Calculated properties

Q: What does r²SCAN give for cubic Cu2O4Se in #198?
A: The √⟨u²⟩ per Cartesian component for Cu at 0 K is 0.043 Å, the √⟨u²⟩ per Cartesian component for Se at 0 K is 0.039 Å and the √⟨u²⟩ per Cartesian component for O at 0 K is 0.063 Å.

Q: What does r²SCAN+SOC give for positive charge carriers (holes) in rhombohedral O8PbRb2Se2 in #166?
A: The thermopower at 600 K for a doping level of 1e+18 cm⁻³ is 771 μV K⁻¹, the thermopower at 600 K for a doping level of 1e+19 cm⁻³ is 572 μV K⁻¹, the thermopower at 600 K for a doping level of 1e+20 cm⁻³ is 374 μV K⁻¹ and the thermopower at 600 K for a doping level of 1e+21 cm⁻³ is 172 μV K⁻¹.

Q: What does r²SCAN give for monoclinic FO4PTi in #15?
A: The average phonon frequency of the Ti atoms is 328 cm-1, the average phonon frequency of the P atoms is 634 cm-1, the average phonon frequency of the O atoms is 513 cm-1 and the average phonon frequency of the F atoms is 310 cm-1.

Task: estimate the r²SCAN result for rhombohedral cesium protactinium fluoride CsPaF6 in #148.
Answer: √⟨u²⟩ per Cartesian component for Cs at 298 K 0.183 Å, √⟨u²⟩ per Cartesian component for Pa at 298 K 0.169 Å and √⟨u²⟩ per Cartesian component for F at 298 K 0.214 Å